At the r2SCAN+D3(BJ)-ATM level, rhombohedral Hf2O8SiZr (#160) (remark: doubtful: it includes the strain energy of another functional's geometry) shows an E_form of -3.2 eV per atom.

At the PET-MAD-S 1.6 (machine-learned potential) level, monoclinic CdClS2Sc (#10) shows an E_form of -1.4 eV per atom.

At the DFT (PBEsol) level, NaLaHf2O6 (P4/mmm) shows an E_form of -3.4 eV per atom.

According to optB88-vdW, monoclinic C5NTi6 (#12) (remark: doubtful: it includes the strain energy of another functional's geometry) has an E_form of -1.2 eV per atom.

According to r2SCAN+D3(BJ), InAlSe3 (R3c) (remark: doubtful: it includes the strain energy of another functional's geometry) has an E_form of -0.8 eV per atom.

According to SevenNet-l3i5 (machine-learned potential), orthorhombic Ge2O6TiZr (#25) has an E_form of -2.2 eV per atom.

According to PET-MAD-S 1.6 (machine-learned potential), hexagonal BaLu2Ta (#187) has an E_form of 0.4 eV per atom.

At the SCAN level, rhombohedral CuNiRu2 (#160) (remark: doubtful: it includes the strain energy of another functional's geometry) shows an E_form of 0.2 eV per atom.

According to DFT (PBE), monoclinic NiPtRu2 (#12) has an E_form of 0.1 eV per atom.

At the SCAN level, orthorhombic C2Os (#59) (remark: doubtful: it includes the strain energy of another functional's geometry) shows an E_form of 1.0 eV per atom.

At the PW91 level, tetragonal PbSSnTe (#123) shows an E_form of -0.3 eV per atom.

According to DFT (PBE), cubic Al3Cr2Si (#227) has an E_form of -0.1 eV per atom.

According to MACE-MPA-0+D3(BJ) (machine-learned potential), orthorhombic BaHf2O6Sr (#44) has an E_form of -3.6 eV per atom.

At the PET-OMat-S (machine-learned potential) level, trigonal PtS2Se2Ti (#156) (remark: doubtful: it includes the strain energy of another functional's geometry) shows an E_form of -0.8 eV per atom.

According to DFT (PBE), triclinic Al2GaInSb4 (#1) (P1 ordered phase, 50% dissimilar pairs) has an E_form of -0.1 eV per atom.

At the MACE-MPA-0 (machine-learned potential) level, cubic Ba2InO6Os (#225) (remark: not the ground state) shows an E_form of -2.1 eV per atom.